DFT results

Sr3Cu2O6 (I4/mmm, No. 139) by r2SCAN -> formation energy -1.98 eV/atom
Nd(IO3)3 (P21/c, No. 14) by r2SCAN -> bulk modulus 37 GPa